Simulation summary

## W-Ag compound W₃Ag [Pm3̄m]
WC results
mean atomic volume: 16 Å3/atom

## GaSb-I, [001] axis strained uniaxially by +3%
PBEsol results
bulk modulus K: 49 GPa
measured: unstrained GaSb (F-43m): bulk modulus = 56.14 GPa (298 K, isothermal)